1. monoclinic hafnium dioxide (P2$_{1}$/c), complex of a sulfur dopant on an oxygen site and a tungsten dopant on a hafnium site, in its lowest form at each charge: HSE06 hybrid DFT (remark: the supercell may bias an open shell's anisotropy; its two charges lie on unlike sites or axes; not checked against measurements) (+2/+1) charge transition level above the VBM at -1.5% hydrostatic volume change 2.927 eV, (+2/+1) charge transition level above the VBM at +1.5% hydrostatic volume change 2.549 eV, ε(+2/+1) − E$_{VBM}$ at -2% biaxial (001) strain 2.660 eV, ε(+2/+1) − E$_{VBM}$ at +2% biaxial (001) strain 2.822 eV, thermodynamic transition level ε(+2/+1) relative to the valence band maximum, uniaxial stress along [100] giving -1% strain 2.786 eV, thermodynamic transition level ε(+2/+1) relative to the valence band maximum, uniaxial stress along [100] giving +1% strain 2.666 eV
2. low-cristobalite SiO$_{2}$(101) (single-silanol coverage: 4.9 nm⁻²), band of the Si-O stretch of O bonded to Ru and Si (mixed with the motion of the slab's own bonds; one mode per cell) at the reacting site after the step O-H* + Ru(EtCp)(dmpd) → O-Ru(dmpd)* + EtCpH (dmpd = 2,4-dimethylpentadienyl), 1.6 nm² cell: rev-vdW-DF2 (remark: not checked against measurements; the product may have lower forms) IR band intensity per simulation cell (electric field along the surface normal) 210 km/mol